Simulation summary

## Na2CoNiO4 (space group P-3m1, no. 164)
r2SCAN meta-GGA results
density of states within about 0.2 eV of the Fermi level: 0.786 states/eV per atom
spin polarisation near the Fermi level: 16.99 %
largest spin moment on one atom: 2.641 μB

## MgZrSb2 (space group R-3m)
DFT (PBE) results
density of states within about 0.2 eV of the Fermi level: 0.361 states/eV per atom
mean Fermi velocity: 5.292 10⁵ m/s

## AlBP2 (space group C2/m, no. 12)
DFT-LDA results
density of states within about 0.2 eV of the Fermi level: 0.062 states/eV per atom

## Ag, P = 9 GPa
WC results
density of states within about 0.2 eV of the Fermi level: 0.252 states/eV per atom
mean Fermi velocity: 14.51 10⁵ m/s